Calculations on the reaction O-SiH2I* + H2O → O-SiH2(OH)* + HI (co-reactant's ligand exchange; following O-H* + SiH2I2 → O-SiH2I* + HI; the grafted Si is bonded to one O of the surface) on amorphous SiO$_{2}$ surface bearing 4.1 OH groups per nm² (slab model with a 1.45 nm² lateral cell) with transition-state theory on rev-vdW-DF2//r²SCAN+rVV10 (remark: r2SCAN+rVV10 missed its lab check on barriers; one patch of a glass that a learned potential made) yield a log10 of the rate constant of crossing the barrier in s⁻¹ (from the adsorbed state, 300 °C) of 5.4 and a log10 of the rate constant of crossing the barrier in s⁻¹ (from the adsorbed state, 400 °C) of 6.2.